{"formula": "bare Pt(111)", "case": "surface Pt atom (bonded to 9 Pt, and to Br of the adsorbate; level with the adsorbate-free surface's top heavy atom; one of 3 alike) beside reacted HBr (split into Br (on Pt) and H (on Pt)), coverage 0.94 per nm²", "xc": "PBEsol ΔSCF on r2SCAN+rVV10 geometries", "remark": "other products may be lower", "Pt 4f7/2 binding energy (referenced to the Fermi level, calibrated to one measured line) [eV]": 70.96, "ΔBE(Pt 4f7/2) vs. the substrate peak [eV]": -0.11}